Simulation summary

Cr2W, slab model of the (001) surface, thickness: approx. 13 Å by r²SCAN+SOC (remark: doubtful) => work function φ 3.8 eV
Co4Rh(10-11) surface (#166), slab thickness = 8.8 Å by r2SCAN => work function φ 4.6 eV
GaPd2Sc(10-10) surface (#194), slab thickness = 11.1 Å by r²SCAN+D3(BJ) => work function φ 3.7 eV
AlAgY(11-20) surface (#187), slab thickness = 6.9 Å by r2SCAN (remark: doubtful: the cells may differ in a second way, such as a distortion that only some of them made, so their differences needn't come from the stated change) => work function φ 3.8 eV
NiFeY2Ge4(010) surface (#38), slab thickness = 4.1 Å by HSE06 (remark: doubtful: the cells may differ in a second way, such as a distortion that only some of them made, so their differences needn't come from the stated change) => work function φ 3.6 eV
ScPt2In (P4/mmm), (110) surface, 12.1 Å film by LDA => work function φ 4.3 eV
UWC2 (Pnma), (001) surface, 16.5 Å film by SG4 => work function φ 4.7 eV
SnZr8(110) surface (#139), slab thickness = 20.4 Å by HISS => work function φ 3.9 eV
Ga2Zn2LaCa2(11-20) surface (#166), slab thickness = 6.6 Å by r2SCAN => work function φ 3.5 eV
Al2AuMg8(001) surface (#71), slab thickness = 14.3 Å by PBEsol => work function φ 4.0 eV
ordered Mg0.5Zn0.5La(110) surface (#123), slab thickness = 8.0 Å by r²SCAN+SOC => work function φ 3.1 eV
Ga6Ti5Hf(001) surface (#71), slab thickness = 17.9 Å by HSE06 => work function φ 4.1 eV